HSE06 ΔSCF on r²SCAN+rVV10 geometries predicts that an Al atom (bonded to 3 C, and to O of the surface) of intact adsorbed AlEt3 on non-crystalline SiO$_2$ carrying 4.1 OH per nm² of surface (at a coverage of 0.69/nm²) (remark: not checked against measurements; one small patch, and a learned potential made the glass; the surface is metastable, as it has a lower form; at best metastable, as a reacted form is lower) has a core-level Al 2p3/2 binding-energy shift (relative to Al bonded to 3 C in gaseous AlEt3) of -1.24 eV. PBEsol ΔSCF on r²SCAN geometries gives a W atom (bonded to 4 O at 1.95 to 2.09 Å and 3 W at 2.67 to 3.29 Å; bonded to the added O; in the electrode's outer plane that the polarization points away from) at interstitial O (in the electrode's outer plane that the polarization points away from) in a stack of o-phase Hf$_{0.5}$Zr$_{0.5}$O$_2$ with W(001) top and bottom electrodes and 6.0 added O per nm² (remark: atoms' shifts narrowly missed their lab check; one small model of the interface; the stack has a lower, rebuilt form) a core-level W 4f binding-energy shift (relative to the same atom without the defect) of 0.73 eV, an initial-state part of the W 4f shift (relative to the same atom without the defect) of 0.73 eV and a final-state (screening) part of the W 4f shift (relative to the same atom without the defect) of 0.00 eV. harmonic transition-state theory on RPBE//rev-vdW-DF2 gives splitting of RuO(C$_2$H$_5$)F$_3$* into co-products RuOF$_3$* and C$_2$H$_5$* on the (0001) face of ruthenium (remark: further bonds break past the saddle) a log10 of the forward rate constant in s⁻¹ (200 °C) of 5.9, a log10 of the forward rate constant in s⁻¹ (300 °C) of 7.2, a log10 of the forward rate constant in s⁻¹ (400 °C) of 8.1 and a log10 of the backward rate constant in s⁻¹ (300 °C, per site at unit coverages) of 4.0. RPBE ΔSCF on r²SCAN+rVV10 geometries predicts that a Si atom (bonded to 4 I, and to Al of the surface) of intact adsorbed SiI4 on bare (110) face of RuAl (at a coverage of 1.00/nm²) (remark: its lab check passed, but had no case like this; at best metastable, as a reacted form is lower) has a core-level Si 2p3/2 binding energy (from the Fermi level, calibrated to one measured line) of 100.40 eV. LAK on r²SCAN geometries gives a Zn atom (bonded to 4 O; 3.28 Å from the defect) at an O vacancy holding one H (charge -1; as H on metal; the missing O was bonded to 2 Ga and 2 Zn; nearest metals Ga at 1.3 Å, Zn at 1.8 Å, Zn at 2.0 Å, Zn at 3.1 Å and Ga at 3.6 Å) in amorphous In-Ga-Zn oxide (In:Ga:Zn = 1:3:6) (remark: such values missed their lab check; a learned potential made the glass; metals trap two of the electrons, and in HSE06 such forms are almost never as stable as charge +1; includes a lasting rearrangement of the glass) a quadrupole coupling C_Q of ⁶⁷Zn of 10.2 MHz. r²SCAN+rVV10 gives a C atom (bonded to 2 H, C and Ge; one of 4 alike) of gaseous tetraethylgermane (GeEt4) (gas phase, single molecule) a bond length C-H of 1.09 Å, a bond length C-C of 1.53 Å and a bond length C-Ge of 1.96 Å. RPBE at r²SCAN's lattice gives Mg substituting for Hf in monoclinic hafnium oxide (charge -2, C1 symmetry, atom: the defect's Mg, with 7 O as neighbours) a single-atom (Einstein) wavenumber (stiffest axis, with all other atoms held) of 319 cm-1. HSE06 on r²SCAN geometries predicts that an O atom (bonded to 3 Ga; 2.74 Å from the defect) at interstitial H (charge +1; as a hydroxyl; nearest metals Ga at 2.3 Å, Ga at 2.6 Å, Ga at 2.6 Å, Ga at 2.7 Å and Ga at 2.9 Å) in amorphous InGaO_x (In/Ga = 1/5) (remark: such values missed their lab check; a learned potential made the glass) has a quadrupole coupling C_Q of ¹⁷O of 7.66 MHz. DFT-HSE06 gives B substituting for Al in aluminum arsenide (atoms exchanged with reservoirs of the pure elements) (remark: not checked against measurements) a formation energy with Fermi level in mid gap of 2.25 eV, a most stable charge with Fermi level in mid gap of 0.00 e and a formation energy with Fermi level at valence band top (charge 0) of 2.25 eV. PBEsol on r²SCAN+rVV10 geometries gives a ferroelectric o-phase (Pca21) Hf$_{0.5}$Zr$_{0.5}$O$_2$ (001) layer between two grounded W (110) contacts (8 cation planes thick, ordered alloy, bcc W strained to fit the film, abrupt single-domain model, polarization counted from cubic fluorite, with Nb in place of all the outermost cations and 1/2 O added for each outermost cation at its top interface, polarized away from the top interface) (remark: the same calculation in HSE06 missed its lab check) an electron barrier (interface that the polarization points away from) of 1.48 eV, an electron barrier (interface that the polarization points toward) of 1.64 eV, a hole barrier (interface that the polarization points away from) of 2.58 eV and a hole barrier (interface that the polarization points toward) of 2.43 eV. HSE06 + Boltzmann transport with a constant mean free path gives LaCuAl$_3$ (I4mm) (r2SCAN-relaxed structure) (remark: not checked against measurements) a transverse orbital magnetoresistance Δρ/ρ (averaged over three axes, with field times mean free path at 100 T nm) of 0.82 %, a transverse orbital magnetoresistance Δρ/ρ (averaged over three axes, with field times mean free path at 1000 T nm) of 27 %, a longitudinal orbital magnetoresistance Δρ/ρ (averaged over three axes, with field times mean free path at 100 T nm) of 0.39 % and a longitudinal orbital magnetoresistance Δρ/ρ (averaged over three axes, with field times mean free path at 1000 T nm) of 12 %. r²SCAN+rVV10 predicts that a pseudomorphic Zn film on Ag(110) has a biaxial misfit strain (positive if stretched) (against fcc (110) at the same volume per atom) of 6.0 %. ωB97X-D3(BJ) predicts that gaseous InMe⁺ (doublet, cation of: methylindium) has a Hirshfeld charge on the In atom of 0.84 e, a Hirshfeld charge on the methyl ligand of 0.16 e, a Hirshfeld spin population on the In atom of 0.41 and a Hirshfeld spin population on the methyl ligand of 0.58. B2GP-PLYP-D3(BJ)//ωB97X-D3(BJ) gives the gas-phase dissociation GaCl3(SMe2) → GaCl3 + Me2S (remark: not checked against measurements) a bond dissociation energy at 0 K of 1.24 eV. r²SCAN+rVV10//rev-vdW-DF2 predicts that Si$_3$H$_8$/HfSi(210) (Si termination, lattice parameters b < c < a) (remark: the same calculation in rev-vdW-DF2 missed its lab check on binding energies; an adsorbate has partly split) has a harmonic free energy of adsorption at 10 Pa (200 °C) of -1.14 eV, a harmonic free energy of adsorption at 10 Pa (300 °C) of -0.83 eV and a harmonic free energy of adsorption at 10 Pa (400 °C) of -0.52 eV. r²SCAN+rVV10 predicts that a shorted capacitor of tetragonal (P4mm) BaTiO3 (001) between Pt(001) electrodes (17 cation planes thick, ending in TiO2, at -1% biaxial strain, fcc Pt strained to fit the film, abrupt single-domain model, at the interface that the polarization points toward) (remark: not checked against measurements) has a distance from the film's outermost cations to the electrode's first plane of 2.01 Å, a buckling of the electrode's first plane of 0.00 Å, a Bader charge of the nearer half of the electrode of -0.49 e/nm², a mean Bader charge of the film's outermost O of -1.16 e and a greatest height of the film's O beyond its outermost cations of -0.15 Å.